Task: estimate the DFT-LDA result for Al1 In1 Sc1 Ti1 (space group I4/mmm) (remark: doubtful: it includes the strain energy of another functional's geometry).
Answer: E_f -0.35 eV atom⁻¹

Q: What does r²SCAN+D3(BJ) give for Mg1 O1 Y3 (space group Pmmm)?
A: The electronic DOS in a window of about ±0.2 eV centered on the Fermi energy is 0.729 states/eV per atom.

Q: What does PBEsol+DMFT give for Cu1 In1 Nb4 (space group I422)?
A: The largest persistent d-electron local moment in the paramagnet is 0.131 Bohr magnetons, the largest unscreened (instantaneous) d-shell local moment is 1.777 Bohr magnetons and the ratio of the quasiparticle effective mass to the band mass is 1.123.

Task: estimate the GGA-PBEsol result for ordered La₃As₁.₅P₀.₅ (space group Cm) (uniaxially strained by +0.5% along [100]).
Answer: electronic DOS in a window of about ±0.2 eV centered on the Fermi energy 0.904 states/eV per atom, strain energy per atom 0.126 meV per atom and axial stress under uniaxial loading (tensile positive) 0.203 GPa